First-principles data

α-cristobalite SiO$_2$(101) surface with 4.9 single silanol groups per nm², band of the bend of OH bonded to Si (mixed with the Si-O stretch of OH bonded to Si; motion of the slab's own bonds; the lower in wavenumber of 2 such; one mode per cell) at the reacting site before the step O-SiMe3* + Sn(NMe2)4 → O-Sn(NMe2)3* + SiMe3(NMe2) (earlier: SiMe3(NMe2) binds at O-H and loses NMe2 as HNMe2), lateral cell size 1.6 nm² / rev-vdW-DF2 (remark: not checked against measurements) / infrared intensity (per cell, field normal to the surface): 0.3 km/mol